Computed values

| crystal | space group | theory | highest Stoner factor |
|---|---|---|---|
| CoSc | Pm-3m | linear response in LDA | 0.88 |